r2SCAN+rVV10 run on C8H2Cl2O4Zn (P21/c) finished: volume per atom = 12.8 Å³ per atom